Simulation summary

Task: estimate the MS-B86bl result for TiPdAu6 (C2/m) (remark: doubtful: it includes the strain energy of another functional's geometry).
Answer: formation energy -0.2 eV/atom

Task: estimate the DFT (PBEsol) result for Pb6SSe2Te3 (C2/m).
Answer: formation energy -0.4 eV/atom

Q: What does PET-OMat-S (machine-learned potential) give for the Rh-Zn-Pt-Bi compound Rh₂ZnPtBi₈ (I4/mmm)?
A: The formation energy is -0.1 eV/atom.

Q: What does PET-OMat-S (machine-learned potential) give for Al5 P4 Sb1 (R3m)?
A: The formation energy is -0.5 eV/atom.

Task: estimate the PET-OMat-S (machine-learned potential) result for LaInZnTe3 (Cmcm).
Answer: formation energy -0.9 eV/atom

Task: estimate the hybrid DFT (HSE06) result for the Cu-Mg-Cd-Bi compound Cu₄MgCd₃Bi₄ (P-43m) (remark: doubtful: it includes the strain energy of another functional's geometry).
Answer: formation energy 0.0 eV/atom

Task: estimate the SCAN+rVV10 result for the sodium tin chloride Na₂SnCl₄ (Cmmm).
Answer: formation energy -1.7 eV/atom

Task: estimate the BLYP+D3(BJ) result for B3 K1 S5 (P1) (remark: doubtful: it includes the strain energy of another functional's geometry).
Answer: formation energy -0.9 eV/atom

Task: estimate the PET-OMat-S (machine-learned potential) result for Bi4SSe5 (C2/m).
Answer: formation energy -0.3 eV/atom

Task: estimate the PET-OMat-S (machine-learned potential) result for the potassium silver chloride KAgCl₃ (C2/c) (remark: doubtful: it relaxed to a cell whose proportions differ from the given one's by over 8%).
Answer: formation energy -1.2 eV/atom

Q: What does DFT (r2SCAN) give for the Ru-Co-Rh compound Ru₂Co₃Rh (Pmm2)?
A: The formation energy is 0.1 eV/atom.

Q: What does DFT (r2SCAN) give for the yttrium titanium nitride Y₅Ti₃N₈ (I4/mmm) (C2/m ordered phase, 58% dissimilar pairs)?
A: The formation energy is -1.8 eV/atom.

Q: What does DFT (PBEsol) give for the Y-Au-Zn-Ga compound Y₄Au₂ZnGa (R-3m)?
A: The formation energy is -0.7 eV/atom.

Task: estimate the AM05 result for the strontium nickel oxide SrNiO₃ (P6₃mc).
Answer: formation energy -1.9 eV/atom

Task: estimate the DFT (r2SCAN) result for the zirconium palladium nickel silicide ZrPdNi₂Si₄ (Pm) (remark: doubtful: it includes the strain energy of another functional's geometry).
Answer: formation energy -0.5 eV/atom

Task: estimate the DFT (r2SCAN) result for Ba1 Fe1 La1 O6 Sr1 (F-43m) (remark: not the ground state).
Answer: formation energy -2.7 eV/atom

Task: estimate the PET-OMAD-S+D3(BJ) (machine-learned potential) result for the silver sodium chloride AgNa₄Cl₅ (Immm).
Answer: formation energy -1.6 eV/atom

Task: estimate the RPA@r²SCAN result for the Nb-Au compound NbAu₄ (I4/m).
Answer: formation energy 0.0 eV/atom

Task: estimate the DFT (r2SCAN) result for the magnesium zinc telluride Mg₂Zn₃Te₅ (Imm2).
Answer: formation energy -0.7 eV/atom

Task: estimate the DFT (PBEsol) result for Rb3TaSeTe3 (Cm) (Cm order with 47% unlike pairs).
Answer: formation energy -0.8 eV/atom

Q: What does DFT (r2SCAN) give for CsRbOsO4 (I-4)?
A: The formation energy is -1.5 eV/atom.

Task: estimate the DFT (PBEsol) result for the scandium copper phosphide ScCu₃P₂ (P-3m1).
Answer: formation energy -0.6 eV/atom

Q: What does DFT (r2SCAN) give for the cesium scandium silver fluoride Cs₂ScAgF₆ (Fm-3m)?
A: The formation energy is -3.2 eV/atom.

Task: estimate the vdW-DF2 result for the barium lead cobalt germanide BaPbCoGe₂ (I4mm).
Answer: formation energy -0.2 eV/atom